DFT results

- TlCrO3 in Pnma: hybrid DFT (HSE06) formation enthalpy -1.43 eV atom⁻¹
- Mo3Ir in Pm-3n: DFT (LDA) formation enthalpy -0.11 eV atom⁻¹
- VNiSi (vanadium nickel silicide) in Pnma, no. 62: DFT (r2SCAN) formation enthalpy -0.62 eV atom⁻¹
- Ti6BeBi2 in P-62m: DFT (r2SCAN) formation enthalpy -0.23 eV atom⁻¹
- AlTiNbO6 (aluminum titanium niobium oxide) in P42nm, no. 102: DFT (r2SCAN) formation enthalpy -3.15 eV atom⁻¹
- BaRh5P3 (barium rhodium phosphide) in Cmcm, no. 63: DFT (r2SCAN) formation enthalpy -0.86 eV atom⁻¹
- Tl3MnO6 (thallium manganese oxide) in R-3, no. 148: hybrid DFT (HSE06) formation enthalpy -0.86 eV atom⁻¹
- Cu11O2(AsO4)6 in P-1, no. 2: r2SCAN+U formation enthalpy -1.12 eV atom⁻¹
- Y3Ir2Si3 (yttrium iridium silicide) in Cmcm, no. 63: DFT (r2SCAN) formation enthalpy -1.07 eV atom⁻¹
- Sc2Se2S in C2/m, no. 12: DFT (r2SCAN) formation enthalpy -2.04 eV atom⁻¹
- Zr4Co4Si7 (zirconium cobalt silicide) in I4/mmm, no. 139: DFT (r2SCAN) formation enthalpy -0.77 eV atom⁻¹
- CuTiF6 in P-1: r2SCAN+U+rVV10 formation enthalpy -2.97 eV atom⁻¹